Relaxed structures from a DFT study of Nb at the Σ5 (210)[001] symmetric tilt grain boundary in fcc Ir

They can include metastable forms and reference structures, such as a clean host or a free molecule. Learned potentials proposed many of the starting structures, and made any amorphous part.

A periodic cell (Ir149Nb), relaxed in r2SCAN with the first 25 atoms held:
150
Lattice="9.6125 4.2988 0 0 8.5976 0 0 0 26.6006" pbc="T T T"
Ir 0 0.479 1.174
Ir 1.923 4.778 1.174
Ir 5.767 4.778 1.174
Ir 3.845 9.077 1.174
Ir 7.69 9.077 1.174
Ir 0 3.017 1.84
Ir 3.845 3.017 1.84
Ir 1.923 7.316 1.84
Ir 5.767 7.316 1.84
Ir 7.69 11.615 1.84
Ir 0 2.996 24.702
Ir 3.845 2.996 24.702
Ir 1.923 7.295 24.702
Ir 5.767 7.295 24.702
Ir 7.69 11.594 24.702
Ir 0 0.45 25.368
Ir 1.923 4.749 25.368
Ir 5.767 4.749 25.368
Ir 3.845 9.048 25.368
Ir 7.69 9.048 25.368
Ir 1.922 2.208 26.577
Ir 0 6.507 26.577
Ir 3.845 6.507 26.577
Ir 7.69 6.507 26.577
Ir 5.767 10.806 26.577
Ir 1.923 1.301 2.746
Ir 0 5.599 2.747
Ir 3.845 5.6 2.746
Ir 7.69 5.599 2.747
Ir 5.767 9.899 2.746
Ir 1.922 3.859 3.643
Ir 5.767 3.859 3.643
Ir 0 8.158 3.642
Ir 3.845 8.158 3.643
Ir 7.689 8.158 3.642
Ir 3.845 2.159 4.448
Ir 0 2.159 4.45
Ir 1.922 6.457 4.45
Ir 5.767 6.457 4.45
Ir 7.689 10.757 4.45
Ir 3.844 4.733 5.325
Ir 7.69 4.735 5.322
Ir 1.922 9.032 5.324
Ir 5.766 9.033 5.324
Ir 9.611 9.033 5.322
Ir 1.922 3.019 6.227
Ir 5.767 3.019 6.227
Ir 3.845 7.317 6.227
Ir 7.69 7.318 6.227
Ir 9.611 11.617 6.226
Ir 1.921 5.61 7.005
Ir 5.768 5.61 7.005
Ir 9.611 5.61 7.004
Ir 3.844 9.91 7.004
Ir 7.69 9.909 7.004
Ir -0.001 3.894 7.91
Ir 3.845 3.893 7.91
Ir 7.69 3.894 7.91
Ir 1.923 8.194 7.908
Ir 5.767 8.194 7.908
Ir 1.922 2.173 8.784
Ir -0.001 6.47 8.781
Ir 3.844 6.468 8.785
Ir 7.689 6.47 8.781
Ir 5.766 10.77 8.784
Ir 0 0.471 9.588
Ir 1.922 4.772 9.59
Ir 5.766 4.772 9.589
Ir 3.844 9.072 9.581
Ir 7.688 9.069 9.588
Ir 3.844 3.034 10.492
Ir 1.923 7.328 10.483
Ir 5.766 7.328 10.483
Ir 9.611 7.32 10.486
Ir 7.69 11.619 10.486
Ir 1.919 1.308 11.399
Ir 0.006 5.603 11.389
Ir 3.844 5.614 11.403
Ir 7.682 5.603 11.39
Ir 5.768 9.906 11.399
Ir 3.844 8.183 12.041
Ir 1.916 3.854 12.064
Ir 5.772 3.855 12.064
Ir -0.001 8.149 12.059
Ir 7.689 8.149 12.059
Ir 9.581 6.404 13.214
Ir 7.72 10.703 13.214
Ir 3.845 2.08 13.289
Ir 1.912 6.39 13.293
Ir 5.776 6.39 13.293
Ir 1.918 3.826 14.472
Ir 5.774 3.826 14.472
Ir 0.001 8.112 14.47
Ir 3.846 8.072 14.451
Ir 7.69 8.112 14.47
Ir 1.913 1.289 15.137
Ir 3.845 5.595 15.138
Ir 7.72 5.562 15.122
Ir 5.777 9.887 15.137
Ir 9.583 9.861 15.122
Ir 3.845 2.997 16.043
Ir 1.928 7.292 16.04
Ir 5.762 7.292 16.04
Ir 9.609 7.305 16.054
Ir 7.694 11.604 16.054
Ir 0.008 0.437 16.941
Ir 1.919 4.735 16.948
Ir 5.771 4.735 16.948
Nb 3.845 9.04 16.912
Ir 7.681 9.035 16.941
Ir 1.918 2.136 17.749
Ir 5.772 10.734 17.749
Ir 3.845 6.427 17.755
Ir 7.694 6.441 17.754
Ir 9.609 10.739 17.754
Ir 3.845 3.832 18.634
Ir 7.713 3.891 18.64
Ir 1.924 8.156 18.623
Ir 5.766 8.156 18.622
Ir 9.59 8.19 18.64
Ir 0.006 1.274 19.529
Ir 1.923 5.577 19.528
Ir 5.766 5.577 19.528
Ir 3.844 9.873 19.509
Ir 7.684 9.871 19.529
Ir 1.919 2.984 20.309
Ir 5.772 2.983 20.309
Ir 3.846 7.291 20.305
Ir 7.71 7.275 20.333
Ir 9.594 11.574 20.332
Ir 0.001 4.705 21.22
Ir 3.845 4.704 21.213
Ir 7.689 4.705 21.221
Ir 1.925 9.002 21.213
Ir 5.763 9.002 21.212
Ir 0.003 2.127 22.085
Ir 3.845 2.136 22.111
Ir 1.925 6.43 22.086
Ir 5.766 6.43 22.086
Ir 7.688 10.725 22.085
Ir 1.922 3.832 22.896
Ir 5.768 3.832 22.896
Ir 0.002 8.127 22.9
Ir 3.845 8.133 22.892
Ir 7.689 8.127 22.9
Ir 1.919 1.275 23.79
Ir 3.845 5.575 23.79
Ir 7.691 5.575 23.794
Ir 5.771 9.872 23.79
Ir 9.611 9.874 23.794

A slab (Ir149Nb), relaxed in r2SCAN with the first 25 atoms held:
150
Lattice="9.6125 4.2988 0 0 8.5976 0 0 0 38" pbc="T T F"
Ir 3.841 2.992 17.566
Ir 1.919 7.29 17.566
Ir 5.764 7.291 17.566
Ir 9.609 7.291 17.566
Ir 7.686 11.589 17.566
Ir 1.919 4.738 18.228
Ir 5.764 4.738 18.228
Ir 9.609 4.738 18.228
Ir 3.841 9.037 18.228
Ir 7.686 9.037 18.228
Ir 1.919 2.225 19.44
Ir 3.841 6.523 19.44
Ir 7.686 6.523 19.44
Ir 5.764 10.822 19.44
Ir 9.609 10.822 19.44
Ir 1.919 4.814 20.633
Ir 5.764 4.814 20.633
Ir 9.609 4.814 20.633
Ir 3.841 9.113 20.633
Ir 7.686 9.113 20.633
Ir 3.841 3.043 21.301
Ir 1.919 7.341 21.301
Ir 5.764 7.341 21.301
Ir 9.609 7.341 21.301
Ir 7.686 11.64 21.301
Ir 3.846 2.118 6.45
Ir 1.92 6.433 6.492
Ir 5.772 6.434 6.492
Ir 9.609 6.375 6.496
Ir 7.693 10.674 6.496
Ir 1.889 3.835 7.193
Ir 5.8 3.835 7.193
Ir 3.844 8.143 7.223
Ir 7.721 8.101 7.222
Ir 9.58 12.399 7.221
Ir 1.923 1.219 7.99
Ir 7.691 5.522 8.003
Ir 3.845 5.558 8.019
Ir 5.765 9.817 7.991
Ir 9.611 9.82 8.001
Nb 3.845 3.001 8.824
Ir 0.012 3.001 8.918
Ir 1.921 7.301 8.925
Ir 5.769 7.301 8.925
Ir 7.677 11.598 8.918
Ir 1.934 4.714 9.784
Ir 5.754 4.715 9.784
Ir 9.609 4.726 9.796
Ir 3.844 9.026 9.782
Ir 7.692 9.025 9.796
Ir 1.925 2.12 10.605
Ir 3.844 6.394 10.62
Ir 7.712 6.445 10.62
Ir 5.763 10.718 10.605
Ir 9.588 10.744 10.62
Ir 0.002 3.844 11.48
Ir 3.844 3.839 11.493
Ir 7.684 3.844 11.48
Ir 1.92 8.14 11.487
Ir 5.766 8.141 11.487
Ir 9.594 5.549 12.381
Ir 1.915 5.553 12.356
Ir 5.769 5.553 12.356
Ir 7.703 9.847 12.382
Ir 3.842 9.863 12.358
Ir 1.919 2.969 13.167
Ir 5.768 2.969 13.167
Ir -0.001 7.272 13.179
Ir 3.843 7.272 13.168
Ir 7.686 7.272 13.18
Ir -0.001 4.695 14.08
Ir 3.842 4.701 14.097
Ir 7.685 4.695 14.08
Ir 1.921 8.998 14.081
Ir 5.764 8.998 14.082
Ir 3.842 2.119 14.936
Ir 1.919 6.415 14.936
Ir 5.765 6.416 14.937
Ir 9.609 6.413 14.941
Ir 7.688 10.712 14.942
Ir 1.915 3.818 15.752
Ir 5.769 3.819 15.751
Ir 3.842 8.117 15.752
Ir 7.686 8.116 15.755
Ir 9.611 12.414 15.755
Ir 3.841 5.567 16.646
Ir 1.919 1.272 16.654
Ir 7.685 5.57 16.656
Ir 5.763 9.87 16.655
Ir 9.61 9.868 16.656
Ir 1.919 1.322 22.217
Ir 3.841 5.621 22.216
Ir 7.686 5.621 22.217
Ir 5.763 9.92 22.217
Ir 9.608 9.92 22.217
Ir 1.92 3.884 23.097
Ir 5.765 3.884 23.097
Ir 3.842 8.182 23.098
Ir 7.688 8.183 23.098
Ir 9.61 12.482 23.098
Ir 3.841 2.181 23.914
Ir 1.919 6.48 23.914
Ir 5.764 6.48 23.914
Ir 9.609 6.48 23.914
Ir 7.686 10.779 23.914
Ir 3.842 4.751 24.798
Ir 7.687 4.751 24.798
Ir 1.92 9.05 24.798
Ir 5.765 9.05 24.798
Ir 9.61 9.05 24.798
Ir 1.919 3.037 25.672
Ir 5.764 3.037 25.672
Ir 3.841 7.335 25.672
Ir 7.686 7.336 25.672
Ir 9.609 11.634 25.672
Ir 1.92 5.629 26.498
Ir 5.765 5.629 26.498
Ir 9.61 5.628 26.498
Ir 3.842 9.927 26.498
Ir 7.687 9.927 26.498
Ir 3.842 3.905 27.381
Ir 7.687 3.905 27.381
Ir 1.92 8.204 27.381
Ir 5.765 8.204 27.381
Ir 9.61 8.204 27.381
Ir 1.921 2.206 28.215
Ir 3.843 6.505 28.215
Ir 7.688 6.505 28.215
Ir 5.766 10.803 28.215
Ir 9.611 10.803 28.215
Ir 1.919 4.789 29.068
Ir 5.764 4.789 29.068
Ir 9.609 4.789 29.068
Ir 3.842 9.088 29.068
Ir 7.687 9.088 29.068
Ir -0.001 3.007 30.011
Ir 3.844 3.007 30.011
Ir 1.922 7.305 30.011
Ir 5.767 7.305 30.011
Ir 7.689 11.604 30.011
Ir 1.921 1.305 30.763
Ir 3.844 5.604 30.763
Ir 7.689 5.604 30.763
Ir 5.766 9.902 30.763
Ir 9.611 9.902 30.763
Ir 1.922 3.889 31.499
Ir 5.768 3.889 31.499
Ir 0 8.187 31.499
Ir 3.845 8.187 31.499
Ir 7.69 8.187 31.499

A slab (Ir149Nb), relaxed in r2SCAN with the first 25 atoms held:
150
Lattice="9.6125 4.2988 0 0 8.5976 0 0 0 38" pbc="T T F"
Ir 3.841 2.992 17.566
Ir 1.919 7.29 17.566
Ir 5.764 7.291 17.566
Ir 9.609 7.291 17.566
Ir 7.686 11.589 17.566
Ir 1.919 4.738 18.228
Ir 5.764 4.738 18.228
Ir 9.609 4.738 18.228
Ir 3.841 9.037 18.228
Ir 7.686 9.037 18.228
Ir 1.919 2.225 19.44
Ir 3.841 6.523 19.44
Ir 7.686 6.523 19.44
Ir 5.764 10.822 19.44
Ir 9.609 10.822 19.44
Ir 1.919 4.814 20.633
Ir 5.764 4.814 20.633
Ir 9.609 4.814 20.633
Ir 3.841 9.113 20.633
Ir 7.686 9.113 20.633
Ir 3.841 3.043 21.301
Ir 1.919 7.341 21.301
Ir 5.764 7.341 21.301
Ir 9.609 7.341 21.301
Ir 7.686 11.64 21.301
Ir 0.024 2.093 6.529
Ir 1.908 6.405 6.512
Ir 5.782 6.404 6.512
Ir 7.666 10.691 6.529
Ir 0.012 8.126 7.243
Ir 7.675 8.126 7.244
Ir 1.868 3.827 7.278
Ir 5.819 3.826 7.28
Ir 3.845 8.061 7.304
Ir 1.971 1.245 7.986
Ir 3.845 5.472 7.961
Ir 7.692 5.524 7.997
Ir 5.715 9.842 7.984
Ir 9.608 9.822 7.996
Ir 3.843 2.986 8.867
Ir 1.92 7.301 8.936
Ir 5.768 7.301 8.937
Ir 9.591 7.289 8.932
Ir 7.71 11.588 8.932
Ir 0.005 0.422 9.807
Ir 1.928 4.716 9.806
Ir 5.758 4.716 9.806
Ir 3.843 9.037 9.78
Ir 7.681 9.02 9.808
Ir 1.928 2.122 10.6
Ir 3.843 6.415 10.615
Ir 7.692 6.421 10.622
Ir 5.759 10.72 10.599
Ir 9.607 10.72 10.622
Ir 3.843 3.841 11.497
Ir 7.696 3.847 11.483
Ir 1.923 8.14 11.491
Ir 5.763 8.139 11.49
Ir 9.602 8.146 11.482
Ir 0 1.261 12.375
Ir 1.915 5.554 12.363
Ir 5.769 5.554 12.364
Ir 3.842 9.86 12.366
Ir 7.685 9.859 12.374
Ir 1.915 2.97 13.165
Ir 5.77 2.969 13.165
Ir 0 7.269 13.176
Ir 3.843 7.271 13.172
Ir 7.685 7.269 13.176
Ir 3.842 4.688 14.065
Ir 7.687 4.695 14.086
Ir 1.92 8.996 14.085
Ir 5.765 8.997 14.085
Ir 9.61 8.994 14.086
Ir 3.842 2.113 14.945
Ir 1.919 6.414 14.942
Ir 5.765 6.415 14.942
Ir 9.61 6.415 14.941
Ir 7.687 10.714 14.941
Ir 1.921 3.819 15.75
Ir 3.843 8.112 15.75
Ir 5.763 3.819 15.75
Ir 7.686 8.116 15.752
Ir 9.611 12.414 15.752
Ir 3.841 5.565 16.645
Ir 1.919 1.272 16.657
Ir 7.686 5.569 16.656
Ir 5.763 9.87 16.657
Ir 9.609 9.868 16.655
Ir 1.917 1.322 22.216
Ir 3.841 5.625 22.214
Ir 7.684 5.624 22.215
Ir 5.765 9.92 22.216
Ir 9.61 9.923 22.215
Ir 1.919 3.883 23.096
Ir 5.766 3.882 23.096
Ir 3.842 8.188 23.098
Ir 7.688 8.184 23.098
Ir 9.609 12.483 23.098
Ir 3.841 2.182 23.916
Ir 1.919 6.481 23.921
Ir 5.763 6.481 23.921
Ir 9.606 6.479 23.911
Ir 7.689 10.778 23.911
Ir 3.842 4.759 24.78
Ir 7.687 4.756 24.794
Ir 1.918 9.054 24.802
Ir 5.766 9.053 24.802
Ir 9.61 9.054 24.794
Ir 1.915 3.039 25.668
Ir 5.768 3.039 25.669
Ir 3.841 7.339 25.675
Ir 7.69 7.339 25.674
Ir 9.606 11.638 25.675
Ir 1.925 5.636 26.492
Ir 5.76 5.636 26.493
Ir 9.608 5.625 26.502
Ir 3.843 9.928 26.503
Ir 7.689 9.924 26.502
Ir 3.842 3.923 27.346
Ir 0.01 3.906 27.37
Ir 7.674 3.906 27.37
Ir 1.918 8.211 27.392
Ir 5.767 8.21 27.392
Ir 1.917 2.202 28.216
Ir 0.002 6.504 28.216
Ir 3.843 6.499 28.245
Ir 7.685 6.505 28.216
Ir 5.771 10.799 28.216
Ir 1.917 4.789 29.061
Ir 5.766 4.79 29.061
Ir 9.577 4.782 29.061
Ir 3.842 9.078 29.06
Ir 7.719 9.081 29.062
Ir 0.016 3.029 30.008
Ir 3.845 3.022 29.962
Ir 1.925 7.305 30.023
Ir 5.763 7.305 30.023
Ir 7.672 11.627 30.007
Ir 1.927 1.291 30.828
Ir 3.844 5.582 30.791
Ir 7.699 5.625 30.77
Ir 5.762 9.889 30.827
Ir 9.601 9.924 30.769
Ir 1.95 3.862 31.544
Ir 5.738 3.862 31.544
Ir 3.845 8.197 31.533
Ir 7.701 8.191 31.502
Ir 9.601 12.491 31.502
Nb 3.844 2.215 32.387

A slab (Ir149Nb), relaxed in r2SCAN with the first 25 atoms held:
150
Lattice="9.6125 4.2988 0 0 8.5976 0 0 0 38" pbc="T T F"
Ir 3.841 2.992 17.566
Ir 1.919 7.29 17.566
Ir 5.764 7.291 17.566
Ir 9.609 7.291 17.566
Ir 7.686 11.589 17.566
Ir 1.919 4.738 18.228
Ir 5.764 4.738 18.228
Ir 9.609 4.738 18.228
Ir 3.841 9.037 18.228
Ir 7.686 9.037 18.228
Ir 1.919 2.225 19.44
Ir 3.841 6.523 19.44
Ir 7.686 6.523 19.44
Ir 5.764 10.822 19.44
Ir 9.609 10.822 19.44
Ir 1.919 4.814 20.633
Ir 5.764 4.814 20.633
Ir 9.609 4.814 20.633
Ir 3.841 9.113 20.633
Ir 7.686 9.113 20.633
Ir 3.841 3.043 21.301
Ir 1.919 7.341 21.301
Ir 5.764 7.341 21.301
Ir 9.609 7.341 21.301
Ir 7.686 11.64 21.301
Nb 3.843 2.164 6.418
Ir 0.003 2.113 6.496
Ir 1.9 6.399 6.5
Ir 5.789 6.398 6.5
Ir 7.686 10.71 6.496
Ir 1.915 3.817 7.216
Ir 5.772 3.816 7.216
Ir 7.691 8.13 7.24
Ir 9.607 12.429 7.24
Ir 3.844 8.086 7.256
Ir 1.961 1.226 7.932
Ir 5.727 9.823 7.933
Ir 3.844 5.474 7.959
Ir 7.713 5.559 8.021
Ir 9.585 9.858 8.022
Ir 0.005 3.001 8.925
Ir 3.843 2.982 8.867
Ir 1.907 7.311 8.92
Ir 5.78 7.311 8.921
Ir 7.681 11.599 8.926
Ir 1.923 4.715 9.797
Ir 5.762 4.715 9.797
Ir 9.595 4.717 9.818
Ir 3.843 9.025 9.789
Ir 7.704 9.016 9.819
Ir 1.928 2.127 10.607
Ir 3.843 6.419 10.59
Ir 7.688 6.424 10.622
Ir 5.757 10.724 10.608
Ir 9.61 10.723 10.622
Ir 0.002 3.842 11.486
Ir 7.682 3.842 11.487
Ir 3.842 3.861 11.523
Ir 1.923 8.149 11.487
Ir 5.762 8.149 11.486
Ir 1.917 5.564 12.366
Ir 5.766 5.563 12.366
Ir 9.611 5.56 12.372
Ir 3.841 9.865 12.367
Ir 7.685 9.859 12.372
Ir 1.914 2.975 13.168
Ir 5.771 2.975 13.168
Ir 3.842 7.275 13.164
Ir 7.688 7.275 13.175
Ir 9.609 11.574 13.175
Ir 3.842 4.699 14.082
Ir 7.686 4.701 14.086
Ir 1.918 9.001 14.083
Ir 5.766 9 14.083
Ir 9.61 9 14.086
Ir 3.842 2.117 14.946
Ir 1.919 6.419 14.939
Ir 5.765 6.419 14.939
Ir 9.607 6.418 14.944
Ir 7.689 10.716 14.944
Ir 1.919 3.819 15.75
Ir 5.766 3.819 15.751
Ir 3.842 8.118 15.75
Ir 7.688 8.119 15.753
Ir 9.609 12.417 15.754
Ir 3.841 5.568 16.646
Ir 1.917 1.272 16.657
Ir 7.685 5.571 16.658
Ir 5.764 9.87 16.657
Ir 9.609 9.87 16.658
Ir 1.919 1.322 22.217
Ir 3.841 5.621 22.217
Ir 7.686 5.621 22.217
Ir 5.763 9.92 22.217
Ir 9.608 9.92 22.217
Ir 1.919 3.884 23.098
Ir 5.765 3.884 23.098
Ir 3.842 8.183 23.098
Ir 7.687 8.183 23.098
Ir 9.61 12.482 23.098
Ir 3.841 2.182 23.914
Ir 1.919 6.48 23.914
Ir 5.764 6.48 23.914
Ir 9.609 6.48 23.914
Ir 7.686 10.779 23.914
Ir 3.842 4.752 24.798
Ir 7.687 4.752 24.798
Ir 1.92 9.051 24.798
Ir 5.765 9.051 24.798
Ir 9.61 9.051 24.798
Ir 1.919 3.038 25.672
Ir 5.764 3.038 25.672
Ir 3.841 7.336 25.672
Ir 7.686 7.337 25.672
Ir 9.609 11.635 25.672
Ir 1.92 5.63 26.498
Ir 5.765 5.63 26.498
Ir 9.61 5.63 26.498
Ir 3.842 9.928 26.498
Ir 7.687 9.928 26.498
Ir 3.842 3.906 27.381
Ir 7.687 3.906 27.381
Ir 1.919 8.205 27.381
Ir 5.764 8.205 27.381
Ir 9.609 8.205 27.381
Ir 1.921 2.207 28.215
Ir 3.843 6.506 28.215
Ir 7.688 6.506 28.215
Ir 5.766 10.805 28.215
Ir 9.611 10.805 28.215
Ir 1.919 4.79 29.068
Ir 5.764 4.79 29.068
Ir 9.609 4.79 29.068
Ir 3.842 9.089 29.068
Ir 7.687 9.089 29.068
Ir -0.001 3.008 30.011
Ir 3.844 3.008 30.011
Ir 1.922 7.307 30.011
Ir 5.767 7.307 30.011
Ir 7.689 11.605 30.011
Ir 1.921 1.306 30.763
Ir 3.843 5.605 30.763
Ir 7.688 5.605 30.763
Ir 5.766 9.904 30.763
Ir 9.611 9.904 30.763
Ir 1.922 3.89 31.499
Ir 5.767 3.89 31.499
Ir 0 8.189 31.499
Ir 3.845 8.189 31.499
Ir 7.69 8.189 31.499

A slab (Ir149Nb), relaxed in r2SCAN with the first 25 atoms held:
150
Lattice="9.6125 4.2988 0 0 8.5976 0 0 0 38" pbc="T T F"
Ir 3.841 2.992 17.566
Ir 1.919 7.29 17.566
Ir 5.764 7.291 17.566
Ir 9.609 7.291 17.566
Ir 7.686 11.589 17.566
Ir 1.919 4.738 18.228
Ir 5.764 4.738 18.228
Ir 9.609 4.738 18.228
Ir 3.841 9.037 18.228
Ir 7.686 9.037 18.228
Ir 1.919 2.225 19.44
Ir 3.841 6.523 19.44
Ir 7.686 6.523 19.44
Ir 5.764 10.822 19.44
Ir 9.609 10.822 19.44
Ir 1.919 4.814 20.633
Ir 5.764 4.814 20.633
Ir 9.609 4.814 20.633
Ir 3.841 9.113 20.633
Ir 7.686 9.113 20.633
Ir 3.841 3.043 21.301
Ir 1.919 7.341 21.301
Ir 5.764 7.341 21.301
Ir 9.609 7.341 21.301
Ir 7.686 11.64 21.301
Ir 0 2.114 6.497
Ir 3.845 2.114 6.497
Ir 1.923 6.413 6.497
Ir 5.768 6.413 6.497
Ir 7.69 10.711 6.497
Ir 1.921 3.822 7.243
Ir 5.766 3.822 7.243
Ir 3.844 8.121 7.242
Ir 7.689 8.121 7.243
Ir 9.611 12.419 7.243
Ir 1.922 1.224 7.984
Ir -0.001 5.523 7.984
Ir 3.844 5.523 7.984
Ir 7.689 5.523 7.984
Ir 5.766 9.822 7.984
Ir 3.844 3.007 8.925
Ir 1.921 7.306 8.925
Ir 5.766 7.306 8.925
Ir 9.611 7.306 8.925
Ir 7.689 11.605 8.925
Ir 1.921 4.727 9.799
Ir 5.766 4.727 9.799
Ir 9.611 4.727 9.799
Ir 3.843 9.026 9.799
Ir 7.688 9.026 9.799
Ir 1.921 2.123 10.61
Ir 3.843 6.422 10.61
Ir 7.688 6.422 10.61
Ir 5.766 10.72 10.61
Ir 9.611 10.72 10.61
Ir 3.843 3.845 11.49
Ir 7.688 3.845 11.49
Ir 1.92 8.144 11.49
Ir 5.765 8.144 11.49
Ir 9.61 8.144 11.49
Ir 1.919 5.56 12.367
Ir 5.764 5.56 12.367
Ir 9.609 5.56 12.367
Ir 3.842 9.858 12.367
Ir 7.687 9.858 12.367
Ir 1.92 2.973 13.169
Ir 5.765 2.973 13.17
Ir 3.843 7.272 13.169
Ir 7.688 7.272 13.17
Ir 9.61 11.571 13.17
Ir 3.842 4.699 14.084
Ir 7.687 4.699 14.085
Ir 1.92 8.997 14.085
Ir 5.764 8.997 14.084
Ir 9.61 8.998 14.085
Ir 3.842 2.118 14.94
Ir 1.92 6.417 14.94
Ir 5.765 6.417 14.94
Ir 9.61 6.417 14.94
Ir 7.687 10.716 14.94
Ir 1.92 3.818 15.751
Ir 5.764 3.818 15.751
Ir 3.842 8.117 15.751
Ir 7.687 8.117 15.751
Ir 9.609 12.416 15.751
Ir 1.919 1.272 16.656
Ir 3.841 5.571 16.656
Ir 7.686 5.572 16.656
Ir 5.763 9.87 16.656
Ir 9.608 9.87 16.656
Ir 1.918 1.323 22.218
Ir 3.841 5.623 22.217
Ir 7.685 5.622 22.216
Ir 5.763 9.921 22.217
Ir 9.61 9.921 22.216
Ir 1.916 3.885 23.098
Ir 5.768 3.885 23.098
Ir 3.842 8.185 23.098
Ir 7.688 8.184 23.096
Ir 9.609 12.483 23.096
Ir 3.841 2.186 23.915
Ir 1.916 6.482 23.919
Ir 5.766 6.482 23.919
Ir 9.608 6.48 23.912
Ir 7.686 10.778 23.912
Ir 3.842 4.762 24.774
Ir 7.685 4.752 24.802
Ir 1.92 9.053 24.801
Ir 5.764 9.053 24.8
Ir 9.611 9.051 24.802
Ir 1.925 3.04 25.677
Ir 5.758 3.04 25.677
Ir 3.841 7.334 25.676
Ir 7.686 7.338 25.671
Ir 9.61 11.637 25.671
Ir 1.92 5.627 26.506
Ir 5.764 5.626 26.507
Ir 9.597 5.623 26.486
Ir 3.842 9.927 26.502
Ir 7.699 9.922 26.486
Ir 0.006 3.909 27.379
Ir 3.842 3.897 27.401
Ir 7.678 3.909 27.379
Ir 1.923 8.2 27.385
Ir 5.761 8.201 27.385
Ir 1.928 2.2 28.216
Ir 3.843 6.484 28.217
Ir 7.705 6.521 28.213
Ir 5.758 10.799 28.216
Ir 9.592 10.819 28.212
Ir 1.932 4.786 29.091
Ir 5.752 4.785 29.09
Ir 9.611 4.785 29.06
Ir 3.842 9.1 29.073
Ir 7.686 9.084 29.06
Ir 0.032 3.003 30.003
Ir 1.921 7.312 30.028
Ir 5.766 7.313 30.026
Ir 7.655 11.601 30.003
Nb 3.844 3.042 30.113
Ir 1.895 1.297 30.77
Ir 7.713 5.61 30.751
Ir 3.844 5.67 30.772
Ir 5.791 9.896 30.77
Ir 9.585 9.909 30.751
Ir 1.923 3.885 31.541
Ir 5.765 3.886 31.542
Ir 7.73 8.15 31.487
Ir 3.845 8.292 31.519
Ir 9.57 12.45 31.487
